First-principles data

Formula	Theory	Remark	Length of the breaking Ru-C bond in the transition state [angstrom]	Imaginary frequency of the transition state (magnitude, rigid slab) [cm^-1]	q_Bader(ads) at the TS [e]	ZPE correction to Ea,fwd [eV]
elementary step RuO(CH3)F3* + * → RuOF3* + CH3* on Ru(0001)	rev-vdW-DF2	further bonds break past the saddle	2.46	229	-1.65	-0.04